Compound	Space group	Method	Remark	E_mix (ref. Rb6Au4BrCl and K6Au4BrCl, both I4/mmm) [meV per atom]
tetragonal K4Rb2Au4BrCl	I-4m2	r²SCAN+D4	doubtful: it includes the strain energy of another functional's geometry	2.310